MACE-MPA-0 (machine-learned potential) gives the (11-20) surface of IrCu (space group P-6m2) (4.0 Å film) a surface energy of 2.13 J/m2. PET-OMat-S (machine-learned potential) predicts that the (100) surface of Pd3Ag (space group I4/mmm) (7.8 Å film) has a surface energy of 1.35 J/m2. PBEsol gives the (010) surface plane of intermetallic Fe2Co (space group Fmmm) (slab thickness = 7.9 Å) a surface energy of 2.75 J/m2. PBEsol gives the (010) surface plane of CrB-type GeY (space group Cmcm) (slab thickness = 5.4 Å) a surface energy of 1.11 J/m2. PBEsol predicts that the (10-10) surface plane of C2NZr3 (space group P6322) (slab thickness = 4.9 Å) has a surface energy of 2.97 J/m2. PET-OMat-S (machine-learned potential) predicts that the (110) surface plane of Zr2TiN3 (zirconium titanium nitride) (space group I4/mmm) (slab thickness = 4.5 Å) has a surface energy of 1.18 J/m2. r2SCAN gives the (001) surface plane of RuCoSi2 (ruthenium cobalt silicide) (space group P21) (slab thickness = 4.6 Å) (remark: doubtful: it includes the strain energy of another functional's geometry) a surface energy of 2.13 J/m2. rev-vdW-DF2 predicts that the (100) surface plane of LaIrGe3 (lanthanum iridium germanide) (space group I4mm) (slab thickness = 6.7 Å) (remark: doubtful: it includes the strain energy of another functional's geometry) has a surface energy of 1.13 J/m2.